DFT results

Q: What does PBEsol give for LuGaPAs in No. 25 (biaxial ε_∥ = -0.8%, (010) plane)?
A: The V/N is 25.3 A^3/atom.

Task: estimate the GFN1-xTB (tight binding) result for InGa4AlN6 in No. 8.
Answer: compression modulus 94 GPa

Q: What does rigid-ion Morse (force field) give for MgZn3O4 in Cm (-4.5% biaxial strain in the (100) plane)?
A: The V/N is 11.3 A^3/atom.

Task: estimate the GFN1-xTB (tight binding) result for Ga2PAs in Pmn21.
Answer: Voigt–Reuss–Hill shear modulus 32.44 GPa, VRH Young's modulus 83.04 GPa, Poisson's ratio (Voigt–Reuss–Hill average) 0.280, theoretical Vickers hardness (H_v, empirical model) 4.898 GPa, longitudinal sound speed in the polycrystalline material 4.919 km s⁻¹ and transverse wave speed c_T in a polycrystalline solid 2.719 km s⁻¹